PbGdFeTiO6 (P21) | HSE06, on the structure from r2SCAN | HSE06 electronic dielectric constant: 5.79
trigonal tin monoxide (P31c, no. 159) | HSE06, on the structure from r2SCAN+rVV10 | HSE06 electronic dielectric constant: 6.07
monoclinic SbSe₂ (C2/m, no. 12) | HSE06, on the structure from r2SCAN+rVV10 | HSE06 electronic dielectric constant: 13.31
monoclinic MoNb₂O₈ (P2₁/c, no. 14) | HSE06, on the structure from r2SCAN+rVV10 | HSE06 electronic dielectric constant: 6.64